- AgCd2GaS4 [I-42m]: DFT (r2SCAN) (remark: signs depend on the cell's orientation) electrooptic constant r41 3.03 pm/V, electrooptic constant r63 2.91 pm/V
- As2PtSi3 [P1]: DFT (r2SCAN) (remark: signs depend on the cell's orientation) electrooptic constant r12 1.60 pm/V, electrooptic constant r61 1.38 pm/V, electrooptic constant r21 1.05 pm/V, electrooptic constant r62 0.93 pm/V, electrooptic constant r52 -0.83 pm/V, electrooptic constant r41 -0.80 pm/V
- AuGaTe4Zn2 [I-42m]: r2SCAN and r2SCAN+rVV10 (remark: signs depend on the cell's orientation) electrooptic constant r41 -5.70 pm/V, electrooptic constant r63 -5.68 pm/V
- AgInMg2S4 [Cm]: DFT (r2SCAN) (remark: signs depend on the cell's orientation) electrooptic constant r13 0.81 pm/V, electrooptic constant r42 0.78 pm/V, electrooptic constant r51 0.26 pm/V, electrooptic constant r33 0.26 pm/V
- Ag2AlGaTe4 [I-4]: r2SCAN and r2SCAN+rVV10 (remark: signs depend on the cell's orientation) electrooptic constant r41 -5.80 pm/V, electrooptic constant r63 -5.42 pm/V, electrooptic constant r13 0.56 pm/V, electrooptic constant r51 0.51 pm/V
- CuLi2Sb [F-43m]: DFT (r2SCAN) (remark: signs depend on the cell's orientation) electrooptic constant r41 -3.60 pm/V
- Ge3Si13 [P1]: DFT (r2SCAN) (remark: signs depend on the cell's orientation) electrooptic constant r33 0.02 pm/V, electrooptic constant r22 0.01 pm/V, electrooptic constant r61 0.01 pm/V, electrooptic constant r12 0.01 pm/V, electrooptic constant r51 0.00 pm/V, electrooptic constant r43 0.00 pm/V
- O12Pb4TiZr3 [Pm]: DFT (r2SCAN) (remark: signs depend on the cell's orientation) electrooptic constant r13 2.12 pm/V, electrooptic constant r31 1.07 pm/V, electrooptic constant r23 -0.54 pm/V, electrooptic constant r51 -0.04 pm/V
- GaO24P6Sb3 [R3]: DFT (r2SCAN) (remark: signs depend on the cell's orientation) electrooptic constant r33 -0.15 pm/V, electrooptic constant r22 0.13 pm/V, electrooptic constant r51 -0.10 pm/V, electrooptic constant r11 -0.07 pm/V, electrooptic constant r13 0.04 pm/V, electrooptic constant r41 -0.03 pm/V
- Bi3GaS6 [Cmc21]: r2SCAN and r2SCAN+rVV10 (remark: signs depend on the cell's orientation) electrooptic constant r42 -10.1 pm/V, electrooptic constant r23 -6.19 pm/V, electrooptic constant r33 4.99 pm/V, electrooptic constant r51 -4.95 pm/V, electrooptic constant r13 -4.05 pm/V
- Be(H2PO2)2 [P41212]: r2SCAN and r2SCAN+rVV10 (remark: signs depend on the cell's orientation) electrooptic constant r41 0.04 pm/V
- GeS2Se2Sr2 [Ama2]: r2SCAN and r2SCAN+rVV10 (remark: signs depend on the cell's orientation) electrooptic constant r13 -3.06 pm/V, electrooptic constant r42 2.67 pm/V, electrooptic constant r51 -2.58 pm/V, electrooptic constant r23 2.47 pm/V, electrooptic constant r33 1.02 pm/V
- HgMg3S4 [Pmn2_1]: DFT (r2SCAN) (remark: signs depend on the cell's orientation) electrooptic constant r33 2.29 pm/V, electrooptic constant r13 -1.52 pm/V, electrooptic constant r51 -1.35 pm/V, electrooptic constant r23 -1.18 pm/V, electrooptic constant r42 -1.09 pm/V
- MoS2 [P-6m2]: r2SCAN and r2SCAN+rVV10 (remark: signs depend on the cell's orientation) electrooptic constant r22 -0.03 pm/V
- O6SrTeZr [P312]: DFT (r2SCAN) (remark: signs depend on the cell's orientation) electrooptic constant r22 -2.48 pm/V, electrooptic constant r41 0.73 pm/V
- Zn(NH3)CO3 [Pna2_1]: r2SCAN and r2SCAN+rVV10 (remark: signs depend on the cell's orientation) electrooptic constant r42 -2.09 pm/V, electrooptic constant r33 -1.88 pm/V, electrooptic constant r23 -0.98 pm/V, electrooptic constant r13 0.47 pm/V, electrooptic constant r51 -0.03 pm/V
- AgAlTe4Zn2 [I-42m]: r2SCAN and r2SCAN+rVV10 (remark: signs depend on the cell's orientation) electrooptic constant r41 3.91 pm/V, electrooptic constant r63 3.71 pm/V
- B8O [Cm]: DFT (r2SCAN) (remark: signs depend on the cell's orientation) electrooptic constant r33 0.73 pm/V, electrooptic constant r23 -0.58 pm/V, electrooptic constant r42 -0.56 pm/V, electrooptic constant r62 0.31 pm/V, electrooptic constant r31 -0.27 pm/V, electrooptic constant r53 -0.23 pm/V
- Ga2Mg2N4Sr [Cm]: DFT (r2SCAN) (remark: signs depend on the cell's orientation) electrooptic constant r51 0.55 pm/V, electrooptic constant r23 -0.54 pm/V, electrooptic constant r13 0.46 pm/V, electrooptic constant r42 -0.32 pm/V
- CdZn3O4 [Pmn21]: DFT (r2SCAN) (remark: signs depend on the cell's orientation) electrooptic constant r33 -5.56 pm/V, electrooptic constant r23 3.23 pm/V, electrooptic constant r13 3.22 pm/V, electrooptic constant r42 3.02 pm/V, electrooptic constant r51 2.94 pm/V
- zinc-blende AlSb: r2SCAN and r2SCAN+rVV10 (remark: signs depend on the cell's orientation) electrooptic constant r41 -1.85 pm/V
- N2O3Zr3 [Cm]: DFT (r2SCAN) (remark: signs depend on the cell's orientation) electrooptic constant r62 3.14 pm/V, electrooptic constant r53 -2.59 pm/V, electrooptic constant r21 2.08 pm/V, electrooptic constant r31 -1.48 pm/V, electrooptic constant r11 1.32 pm/V, electrooptic constant r23 0.94 pm/V
- Bi4V2O11 [Cm]: DFT (r2SCAN) (remark: signs depend on the cell's orientation) electrooptic constant r33 -6.92 pm/V, electrooptic constant r11 4.50 pm/V, electrooptic constant r62 3.48 pm/V, electrooptic constant r23 -2.27 pm/V, electrooptic constant r51 1.49 pm/V, electrooptic constant r42 -1.29 pm/V
- Al4O11Y4 [P1]: DFT (r2SCAN) (remark: signs depend on the cell's orientation) electrooptic constant r31 -0.33 pm/V, electrooptic constant r22 -0.27 pm/V, electrooptic constant r43 0.24 pm/V, electrooptic constant r12 -0.20 pm/V, electrooptic constant r21 0.20 pm/V, electrooptic constant r62 0.07 pm/V